HISS gives an N vacancy with added 2 H near the interface of SiO2 on GaN(1-100) (0.5 Å into the GaN from interface 1) (remark: one site in one model; shallow levels aren't counted; the passivant doesn't stay bonded at the defect; the defect moves or rebonds away from this site; includes a wider rearrangement of the stack; its depth differs with its charge) a stable charge state at the VBM of GaN of 5 e.